MEAM (force field) run on Co3Ni4 in I4/mmm, +2.4% uniaxial strain along [001] finished: E_strained − E_unstrained = 3.295 meV/atom, tension-positive uniaxial stress = 4.029 GPa